First-principles data

MEAM (force field) gives NiV$_5$ (P2/m) (remark: without LO-TO splitting) a top zone-centre optical mode of 327 cm⁻¹.